First-principles data

When a (110)-oriented surface of Zr-Pd-In compound ZrPd5In4 (space group P4/mmm, No. 123) (9.4-Å-thick slab) is calculated with MS-B86bl, the work function is 4.2 eV.
When a (100)-oriented surface of Pt-Au-Ag compound PtAu4Ag4 (space group I4/mmm, No. 139) (8.5-Å-thick slab) is calculated with SOGGA, the work function is 4.5 eV.
We ran HSE06 on the (10-10) surface of HfRhAs (space group P-62m) (22.9 Å film) and found that its work function is 3.7 eV.
We ran HSE06 on a (100)-oriented surface of Sc-Ru-Co compound Sc4Ru3Co (space group I4/mmm, No. 139) (6.7-Å-thick slab) (remark: doubtful) and found that its work function is 4.0 eV.